DFT results

NbMo₂Pt (space group Ama2), (110)-oriented surface, slab thickness = 8.2 Å; HSE06; calculated band gap Eg: 0.0 eV
K2CuCoH6, (11-20) film, about 11 Å thick (on the ordered crystal's own axes), with Cl for the outermost H; HSE06; calculated band gap Eg: 1.9 eV